Simulation summary

According to r2SCAN with HSE06 band edges, fluorine at the oxygen position (F_O) in YScO₃ (yttrium scandate) (space group Ibca, no. 73) (16f position, fractional coordinates 0.11, 0.15, 0.87, synthesis conditions most favouring the defect) has a defect formation energy of the +1 charge state for EF at the valence band edge of -4.17 eV, a defect formation energy of the 0 charge state for EF at the valence band edge of 0.43 eV and a defect formation energy of the -1 charge state for EF at the valence band edge of 5.71 eV. According to r2SCAN with HSE06 band edges, arsenic at the sulfur position (As_S) in skutterudite Co₂Ge₃S₃ (18f position, fractional coordinates 0.05, 0.45, 0.1, synthesis conditions most favouring the defect) has a defect formation energy of the 0 charge state for EF at the valence band edge of 0.49 eV and a defect formation energy of the -1 charge state for EF at the valence band edge of 0.50 eV. According to r2SCAN+rVV10 with HSE06 band edges, Ge on As's site in As2SeS2 (space group P21/c) (site 4e at 0.29 0.67 0.98, in the growth that favours it most) has a defect formation energy of the +1 charge state for EF at the valence band edge of 0.73 eV, a defect formation energy of the 0 charge state for EF at the valence band edge of 1.07 eV and a defect formation energy of the -1 charge state for EF at the valence band edge of 1.80 eV. At the r2SCAN with HSE06 band edges level, antisite indium on the magnesium sublattice (In_Mg) in Mg₂InPN₄ (space group Pmn2₁, no. 31) (host decomposition products as atomic reservoirs) shows a defect formation energy of the +1 charge state for EF at the valence band edge of -2.05 eV, a defect formation energy of the 0 charge state for EF at the valence band edge of 1.12 eV and a defect formation energy of the -1 charge state for EF at the valence band edge of 4.81 eV.